- BeSiB [F-43m]: HSE06 hybrid DFT near-Fermi-level density of states (DOS, window half-width ≈ 0.2 eV) 0.316 states/eV per atom, average band velocity magnitude at E_F 10.95 10⁵ m/s
- TaNbSb2O10 [Amm2]: HSE06 hybrid DFT elastic-constant Debye temperature T_D 340.4 K